According to r2SCAN+rVV10, an N atom (in C12H33HfN4; bonded to 2 C and Hf; one of 3 alike) of reacted Hf(NEtMe)4 (turned into C12H33HfN4 (with H from the slab, on O)) on Si3N4(0001) (β phase, OH: 6.0 nm⁻², NH: 6.0 nm⁻²) (0.67 nm⁻² coverage) (remark: the surface is metastable, as it has a lower form; other products may be lower) has a shortest bond length N-C of 1.45 Å, a longest bond length N-C of 1.46 Å, a bond length N-Hf of 2.02 Å and a height above the adsorbate-free surface's top heavy atom of 2.8 Å.
According to r2SCAN+rVV10, an N atom (bonded to 2 C and Hf, and to Al of the surface; one of 2 alike) of adsorbed HfCp(NMe2)3 (with a ligand detached from its metal) on clean (10-10) surface of AlN (0.59 nm⁻² coverage) (remark: partly dissociated, with a bond stretched by over 18%; at best metastable, as a reacted form is lower) has a shortest bond length N-C of 1.47 Å, a longest bond length N-C of 1.48 Å, a bond length N-Hf of 2.26 Å, a bond length N-Al (to the surface) of 1.91 Å and a height above the adsorbate-free surface's top heavy atom of 1.9 Å.
According to r2SCAN+rVV10, an N atom (in C4H12GaN2; bonded to 2 C and Ga, and to Hf of the surface; one of 2 alike) of the adsorbed product of the step O-H* + Ga(NMe2)3 → O-Ga(NMe2)2* + HNMe2 on hydroxylated m-HfO2(-111) with terminal and bridging OH coverages of 2.3 and 2.3 nm⁻² (0.76 nm⁻² coverage) (remark: the product may have lower forms) has a shortest bond length N-C of 1.47 Å, a longest bond length N-C of 1.48 Å, a bond length N-Ga of 1.90 Å, a bond length N-Hf (to the surface) of 2.56 Å and a height above the adsorbate-free surface's top heavy atom of 0.7 Å.
According to r2SCAN+rVV10, an N atom (in C4H13HfN2O; bonded to 2 C and Hf, and to Zr of the surface) of the adsorbed product of the step O-Hf(NMe2)3* + H2O → O-Hf(NMe2)2(OH)* + HNMe2 (earlier: Hf(NMe2)4 binds at O-H and loses NMe2 as HNMe2) on OH-terminated m-ZrO2(-111) (4.5 bridging OH nm⁻²) (0.75 nm⁻² coverage) (remark: the product may have lower forms) has a shortest bond length N-C of 1.46 Å, a longest bond length N-C of 1.47 Å, a bond length N-Hf of 2.16 Å, a bond length N-Zr (to the surface) of 2.44 Å and a height above the adsorbate-free surface's top heavy atom of 1.0 Å.
According to r2SCAN+rVV10, an N atom (in C2H9N2Si; bonded to 2 C and Si; accepting an H bond from O) of the adsorbed product of the step O-SiH(NMe2)2* + NH3 → O-SiH(NH2)(NMe2)* + HNMe2 (earlier: SiH(NMe2)3 binds at O-H and loses NMe2 as HNMe2) on SiO2(101) (α-cristobalite, single SiOH: 4.9 nm⁻²) (0.61 nm⁻² coverage) (remark: the product may have lower forms) has a shortest bond length N-C of 1.46 Å, a longest bond length N-C of 1.47 Å, a bond length N-Si of 1.73 Å, a hydrogen-bond length from H to its acceptor (accepted from O) of 1.99 Å and a height above the adsorbate-free surface's top heavy atom of 1.6 Å.
At the r2SCAN+rVV10 level, an N atom (bonded to 2 C and Zr, and to Ge of the surface; one of 2 alike) of intact adsorbed Zr(NMe2)4 on bare (100)-oriented germanium surface with asymmetric dimers in a primitive (2×2) pattern (0.78 nm⁻² coverage) shows a shortest bond length N-C of 1.47 Å, a longest bond length N-C of 1.48 Å, a bond length N-Zr of 2.37 Å, a bond length N-Ge (to the surface) of 2.01 Å and a height above the adsorbate-free surface's top heavy atom of 1.3 Å.